Simulation summary

r2SCAN predicts that N_Cr⁰ in CrNNb (P4/nmm, #129) (24-atom simulation cell, with respect to the elemental phases) has a formation energy E_f of 1.77 eV.
r2SCAN+SOC gives the (100) facet of Pd₂Ta (Immm, #71) (4.3 Å thick film) a WF of 4.55 eV.
r2SCAN+rVV10 predicts that a sheet of Mn₃Te₈V (R-3m, #166) (2 ML) has a nearest-neighbor distance averaged over all atoms of 2.700 Å, a thickness t measured between outermost atomic centres of 9.718 Å and an average layer spacing d_avg of 6.525 Å.
HSE06 gives the (10-10) facet of Co₂Ga₃Ti₃ (P-62m, #189) (5.7 Å thick film) (remark: doubtful: it includes the strain energy of another functional's geometry) a surface energy σ of 2.46 J/m2.
HSE06 predicts that N_O in LaO₆SbZr (P312, #149) (16.7% N-doped) has a computed widest gap in the density of states around EF of 2.617 eV, a computed highest occupied to lowest unoccupied eigenvalue gap of 2.617 eV, a M_tot per cell of 1 Bohr magnetons and a largest single-site spin moment (m_max) of 0.726 Bohr magnetons.
r2SCAN predicts that Cd_Zn (site 3 of 3) in AlZn₇ (P-6m2, #187) (1 out of 21) (remark: doubtful: the k-mesh, or the interpolation on it, may be too coarse) has a lattice parameter a of 5.211 Å, a length of lattice vector c of 5.210 Å, an average distance from the impurity site to the 12 nearest atoms of 2.914 Å and a relative change in volume per atom of 4.834 %.
LDA gives Pb_In in InMg₂Ru (P6₃/mmc, #194) (1 out of 8) (remark: doubtful: it includes the strain energy of another functional's geometry) a substitutional energy of 0.41 eV.
HSE06 gives Mo_Zn in zinc telluride (ZnTe) (P6₄22, #181) (1 out of 12) (remark: doubtful: it includes the strain energy of another functional's geometry) a substitutional energy of 2.39 eV.
WC predicts that Al₃CoNb₂ (P6₃/mmc, #194) (remark: doubtful: it includes the strain energy of another functional's geometry) has a formation energy of -0.45 eV/atom.
PET-OMat-S (machine-learned potential) predicts that V_Pb⁰ (next to 1 Se and 5 Te) in CdPb₂SeTe₂ (C2/m, #12) (36-atom simulation cell, with respect to the elemental phases) has a formation energy E_f of 1.47 eV.
HSE03 predicts that GaMg (P-1, #2) has a mean density of states in a window of roughly ±0.4 eV centred on EF of 0.281 states/eV per atom.
r2SCAN predicts that Ni_Ga in D03 Fe₃Ga (25% Ni-doped) has a mean density of states in a window of roughly ±0.4 eV centred on EF of 0.693 states/eV per atom, a spin polarization near the Fermi level of -56.03 %, a M_tot per cell of 32.97 Bohr magnetons and a largest single-site spin moment (m_max) of 2.850 Bohr magnetons.
vdW-DF gives the (11-20) facet of Co₄CuNi (P3m1, #156) (3.7 Å thick film) (remark: doubtful: it includes the strain energy of another functional's geometry) a surface energy σ of 2.40 J/m2.
r2SCAN gives Ag_Pd in BaPPd₂ (I4₁/amd, #141) (1 out of 16) a substitutional energy of 0.79 eV.
PBE0-1/3 predicts that Zr substituting for Hf in MgV2HfO6 (R3) (1 in 4) (remark: doubtful) has a computed widest gap in the density of states around EF of 4.361 eV.
HSE06 predicts that the (11-20) facet of BaNiPdZn (R3m, #160) (8.6 Å thick film) has a computed VBM–CBM gap of 0.00 eV.
HSE06 gives a neutral Zn-on-Ca antisite in BaCaZnSb2 (Cmc21) (30-atom cell, from the pure elements) (remark: doubtful: it includes the strain energy of another functional's geometry) a formation energy E_f of 2.52 eV.
PBEsol predicts that Mg2RhNiSb2 (Ibam) has a formation energy of -0.44 eV/atom.
MS-PBEl predicts that Ca₂In₃ (Fdd2, #43) has a mean density of states in a window of roughly ±0.2 eV centred on EF of 0.433 states/eV per atom.
PBEsol gives S substituting for O in SrHOBr (C2/m) (1 in 8) a substitutional energy of 3.06 eV.
r2SCAN+D3(BJ)+SOC predicts that the (010) facet of AgAu₂CuSn₂ (Cmme, #67) (19.9 Å thick film) (remark: doubtful: it includes the strain energy of another functional's geometry) has a surface energy σ of 1.09 J/m2.
rVV10 gives Bi_Se (site 4 of 4) in ordered PtS₀.₂₅SeTe₀.₇₅ (P1, #1) (1 out of 8) a lattice parameter a of 3.942 Å, a lattice constant b of 6.785 Å, a length of lattice vector c of 11.46 Å, an average distance from the impurity site to the 3 nearest atoms of 2.797 Å and a relative change in volume per atom of 1.360 %.
r2SCAN gives the (110) facet of Pt₅Ti₃ (P4/mmm, #123) (4.7 Å thick film) a WF of 4.52 eV.
DD-r2SCANH gives a neutral Ag vacancy in KAgF4 (I4/mcm) (24-atom cell) (remark: doubtful) a computed widest gap in the density of states around EF of 3.253 eV.
PBEsol predicts that Ti_Ta in M'-type gadolinium tantalate (1 out of 4) has a substitutional energy of 2.16 eV.
BEEF-vdW gives a neutral Cu vacancy in ScPd4CuGa2 (P4/mmm) (32-atom cell) a mean density of states in a window of roughly ±0.4 eV centred on EF of 0.523 states/eV per atom.
LDA gives the (100) facet of CuMoTi (P4/nmm, #129) (7.8 Å thick film) a WF of 3.94 eV.
LDA gives a sheet of HfZr2S3Se3 (R3) (1 layer) (remark: doubtful) a conduction band minimum below the vacuum level of 5.43 eV.
vdW-DF3-opt1 predicts that the (010) facet of La₂SiZn (P2₁/m, #11) (8.2 Å thick film) (remark: doubtful: it includes the strain energy of another functional's geometry) has a surface energy σ of 1.12 J/m2.
r2SCAN+SOC predicts that As_Ge (site 8 of 9) in ordered Ge₀.₅₆₂₅Si₀.₄₃₇₅ (Cm, #8) (1 out of 18) (remark: doubtful: it includes the strain energy of another functional's geometry) has a substitutional energy of 0.62 eV.
HSE12s gives the (001) facet of BiSc₃Te₂ (Immm, #71) (6.2 Å thick film) (remark: doubtful: it includes the strain energy of another functional's geometry) a surface energy σ of 0.70 J/m2.
MS-B86bl gives 1T-silicon ditelluride a mean density of states in a window of roughly ±0.4 eV centred on EF of 0.407 states/eV per atom.